First-principles data

When Sr2SnBiAs [P21/m] is calculated with HSE06, the calculated energy gap is 0.42 eV.
When Rb3Ag2PdCl9 [P-3m1] is calculated with HSE06, the calculated energy gap is 0.00 eV.
When BaSrCo2O6 [P-6m2] is calculated with HSE06, the calculated energy gap is 2.67 eV.
When Mg2Al4Si5O18 [P1] is calculated with HSE06, the calculated energy gap is 6.27 eV.